HSE06 gives the (100) surface of SrMnGe (P4/nmm) (9.9 Å film) a net spin moment of 1.24 Bohr magnetons per atom.